DFT results

[EAM (force field)] FeCo2Ni2 (space group I4mm): cell volume per atom = 11.1 Å³/atom
[EV93] Co1 Pt14 V1 (space group P4/mmm, tetragonal): average DOS within approximately ±0.4 eV of the Fermi level = 1.213 states/eV per atom, spin polarization near EF = -6.28 %, largest on-site spin moment = 2.157 μ_B